## In$_{2}$O(PO$_{4}$) (P-1), S on the O site, site 2i at 0.26 0.99 0.04, in the growth that favours it most
r²SCAN with HSE06 band edges results
formation energy in the +2 charge state with the Fermi level at the valence band maximum: -0.46 eV
formation energy in the +1 charge state with the Fermi level at the valence band maximum: 0.26 eV
formation energy in the 0 charge state with the Fermi level at the valence band maximum: 1.34 eV